Computed values

formula & space group & case & method & remark & result \\
\hline
amorphous Si$_3$N$_4$ surface with 4.3 NH$_2$ nm⁻² and 4.3 NH nm⁻² & - & (ethylcyclopentadienyl)(pyrrolyl)ruthenium adsorbed on a full inhibitor layer of acetic acid (bound by AcOH + NH2* → C2H3O2* + NH3; 4.3 per nm²), A = 1.16 nm² per cell & ωB97M-V//r²SCAN+rVV10 & not checked against measurements; one patch of a glass that a learned potential made; the slab has a lower form & molecular adsorption energy (negative if bound) -0.98 eV \\
reaction WF$_5$(NCO)(g) + e⁻ → WF$_4$(NCO)⁺(g) + F(g) + 2e⁻ & - & - & r²SCAN-D4//ωB97X-D3(BJ) & not checked against measurements & thermodynamic threshold energy at 0 K 13.30 eV \\
isolated neutral Ir–Ir atom pair & - & lowest state found, E(AB) − E(A) − E(B) & scalar-relativistic CCSD(T) & not checked against measurements; lacks spin-orbit coupling, which matters here; less sure, as one determinant describes the pair poorly & V(r = 2 Å) -2.332 eV; V(r = 2.2 Å) -3.204 eV \\
gas-phase dissociative ionization e⁻ + InMe2(OCH2CF3) → InMe(OCH2CF3) + CH3⁺ + 2 e⁻ & - & - & ωB97M-V//ωB97X-D3(BJ) & not checked against measurements & thermodynamic threshold energy at 0 K 12.48 eV \\
isolated neutral Be–C diatomic system & - & head-on approach along the lowest potential curve found, at the stated c.m. energy & scalar-relativistic PBE0 & not checked against measurements & r$_{min}$(E = 1 eV) 1.202 Å; r$_{min}$(E = 3 eV) 1.121 Å; r$_{min}$(E = 10 eV) 0.949 Å; r$_{min}$(E = 30 eV) 0.709 Å; r$_{min}$(E = 100 eV) 0.4544 Å; r$_{min}$(E = 300 eV) 0.2928 Å \\
one CH4 molecule on free-standing monolayer h-BN with a triangular nine-atom hole (six B and three N) whose 9 rim atoms each carry one H & - & in the physisorbed state & HSE06-D3(BJ) on r²SCAN+rVV10 geometries & - & calculated E$_g$ at Γ (96-atom periodic sheet) 5.34 eV \\
second transition state for cleavage of the Al–N bond in the AlN cluster model Al(OH)$_2$(H$_2$O)-NHAl(OH)$_2$(H$_2$O) by H$_2$PO$_4$⁻ in water & - & 3 further explicit waters, etchant at 1 mol/L, a path on which the metal first binds the new group; at this point: Al-N breaks & ωB97M-V/SMD//B3LYP-D4 & - & WBI of the Al–N bond to the leaving group 0.13; IAO charge on the central Al atom 1.50 e; partial charge on the leaving nitrogen from intrinsic atomic orbital analysis -1.07 e \\
gas-phase reaction YF → Y + F & - & - & PBE0-D3(BJ) & - & r(Y-F), leaving ligand, reactant geometry 1.920 Å; total Wiberg-Mayer bond order to the leaving ligand 0.95; compliance-based force constant of the bond that breaks 369 N/m; Q$_{Bader}$(L), L = leaving ligand, reactant geometry -0.77 e; vertical electronic dissociation energy (unrelaxed fragments) 658 kJ mol⁻¹ \\
rhombohedral Pb$_2$ZrTiO$_6$ (PZT 50/50) & R3m & $\mathrm{N_{O}}$, at the 9b position, nearest neighbors 1 Zr, 1 Ti and 1 Pb, mean distance 2.19 Å & r²SCAN with HSE06 band edges & this method missed its lab check on levels & ZPL (e⁻ capture at q = 0) 2.83 eV; E$_{rel}$ (e⁻ capture at q = 0) 1.02 eV; average vibrational quantum for electron capture by a centre of charge 0 47 meV; classical barrier for nonradiative electron capture in the 0 charge state 0.81 eV; free-to-bound emission linewidth at 300 K (electron capture in charge state 0) 0.61 eV \\
amorphous Al$_2$O$_3$ with 7.2 OH/nm² & - & bis(cyclopentadienyl)dihydridomolybdenum adsorbed on a full inhibitor layer of acetylacetone (enol) (bound by Hacac + OH* → C5H7O2* + H2O; 3.6 per nm²), A = 1.11 nm² per cell & transition-state theory on optB88-vdW//r²SCAN+rVV10 & not checked against measurements; one patch of a glass that a learned potential made; the slab has a lower form; with estimated vibrations & molecular desorption activation energy from the local Arrhenius slope at 250 °C 0.69 eV; log10(k$_{des}$/s⁻¹) for molecular desorption at 150 °C 8.8; log10(k$_{des}$/s⁻¹) for molecular desorption at 250 °C 10.4; log10(k$_{des}$/s⁻¹) for molecular desorption at 350 °C 11.4 \\
loss of neutral OH from V(OH)$_3$⁻ to form V(OH)$_2$⁻ in the gas phase & - & - & ωB97M-V//ωB97X-D3(BJ) & not checked against measurements; a ground state's spin is unsure; spin-contaminated & reaction energy for dissociation at 0 K 4.47 eV \\
gas-phase ion-pair formation e⁻ + AsHEt → AsH⁻ + C2H5⁺ + e⁻ & - & - & PBE0-D3(BJ)//ωB97X-D3(BJ) & not checked against measurements & thermodynamic threshold energy at 0 K 9.51 eV \\
gas-phase dissociative electron attachment e⁻ + Si(allyl)Me3 → Si(allyl)Me2⁻ (rearranged) + CH3 & - & - & ωB97M-V//ωB97X-D3(BJ) & not checked against measurements & thermodynamic threshold energy at 0 K 2.90 eV \\
Σ13 (431)[-111] symmetric tilt grain boundary in fluorite CoSi2 & - & - & RPBE & not checked against measurements; may include another fault beside the boundary; a lower structure may exist & specific grain boundary energy 1.034 J/m^2 \\
gas-phase reaction SiF3 → SiF2 + F & - & - & a collision-limit estimate on CCSD(T)//PBE0-D3(BJ) & not checked against measurements & log10(k∞,max/s⁻¹) at 200 °C -31.2; log10(k∞,max/s⁻¹) at 300 °C -22.8; log10(k∞,max/s⁻¹) at 400 °C -16.9 \\
reaction IrCl(CO)$_3$* + H* → Ir(CO)$_3$* + HCl* on the Ir(111) surface & - & - & RPBE//rev-vdW-DF2 & - & activation barrier with respect to the separately adsorbed reactants 0.95 eV \\
bimolecular gas-phase addition step SiH$_4$ + MoO$_2$Cl$_2$ → MoH(O)(SiH$_3$O)Cl$_2$ & - & - & ωB97X-D3(BJ) & - & 298 K reaction entropy at 1 bar -127.3 J/(mol K); reaction zero-point energy change ΔE$_{ZPE}$ 9.1 kJ mol⁻¹ \\
reaction Ru(C2H5)Cp(CO)* → RuCp(CO)* + C2H5* on Ru(0001) & - & - & harmonic transition-state theory on RPBE//rev-vdW-DF2 & - & log10 of the forward rate constant in s⁻¹ at 200 °C 9.6; log10 of the forward rate constant in s⁻¹ at 300 °C 10.2; log10 of the forward rate constant in s⁻¹ at 400 °C 10.7; log10 of the reverse rate constant in s⁻¹ at 300 °C, per site at unit coverages 2.0 \\
gas-phase reaction IrCp(C2H4)(CO) → IrCp(CO) + C2H4 & - & - & a collision-limit estimate on PBE0-D3(BJ) & not checked against measurements; a ground state's spin is unsure & log10(k∞,max/s⁻¹) at 200 °C -9.1; log10(k∞,max/s⁻¹) at 300 °C -4.2; log10(k∞,max/s⁻¹) at 400 °C -0.8 \\
Mg-Zr co-doped h-BN-like AlN (12.5% Mg, 12.5% Zr of cation sites), constrained to be planar & - & fully relaxed Al$_{36}$Mg$_6$Zr$_6$N$_{48}$ supercell, one special quasi-random structure & r²SCAN+rVV10 & - & average effective coordination number of N 4.5; average bond length of N 1.985 Å \\
cubic Cu (copper) & Fm$\bar{3}$m & vacancy-trapped hydrogen, H neighboring 5 Cu, incl. vacancy formation, μ_H from H$_2$(g) & r2SCAN & not checked against measurements & E$_{sol}$ (no ZPE) 1.31 eV; dissolution energy including zero-point vibrational energy 1.32 eV \\
hexagonal Hg$_3$Li & P6$_3$/mmc & r2SCAN-optimized geometry & HSE06 & - & ballistic conductance per unit area across the (0001) plane 0.658 ×10¹⁵ S/m²; ballistic conductance per unit area across the (10$\bar{1}$0) plane 0.542 ×10¹⁵ S/m²; ballistic conductance per unit area across the (11$\bar{2}$0) plane 0.557 ×10¹⁵ S/m²; ballistic conductance per unit area across the (10$\bar{1}$1) plane 0.635 ×10¹⁵ S/m² \\
the gas-phase dissociation GaMe2(OH2) → GaMe(OH2) + CH3 & - & - & ωB97M-V//ωB97X-D3(BJ) & not checked against measurements & ΔE$_{diss}$(0 K) 1.46 eV \\
gas-phase reaction Pt(MeCp)Me3 + HF → Pt(MeCp)Me2F + CH4 & - & - & transition-state theory on r²SCAN-D4//PBE0-D3(BJ) & not checked against measurements; the barrier from the reactants' complex may be much higher & log10 of the effective first-order rate constant in s⁻¹ for 100 Pa of coreactant at 200 °C -9.7; log10 of the effective first-order rate constant in s⁻¹ for 100 Pa of coreactant at 300 °C -7.5; log10 of the effective first-order rate constant in s⁻¹ for 100 Pa of coreactant at 400 °C -6.0 \\